Computed values

At the PBE+U level, MgNi2V2O8 in P21/c shows an energy of formation of -2.1 eV per atom.